Computed values

AlInN₂ (P3m1) (12% unlike-species pairs, P3m1 ordering) was studied in HSE (remark: doubtful: it includes the strain energy of another functional's geometry), where its energy relative to the P3m1 order with 25% unlike pairs equals 0.092 meV/atom.

AlGaN₂ (P3m1) (12% unlike-species pairs, P3m1 ordering) was studied in SevenNet-0 (machine-learned potential), where its energy relative to the P3m1 order with 25% unlike pairs equals 5.701 meV/atom.

Within PET-OMat-S (machine-learned potential), Ga2NP (P3m1) (P3m1 order with 38% unlike pairs) is found to have an energy relative to the P3m1 order with 25% unlike pairs of 9.316 meV/atom.

Within HSE03, Mg₃O₈Zn₅ (P3m1) (38% unlike-species pairs, P3m1 ordering) (remark: doubtful: it includes the strain energy of another functional's geometry) is found to have an energy relative to the P3m1 order with 25% unlike pairs of -1.873 meV/atom.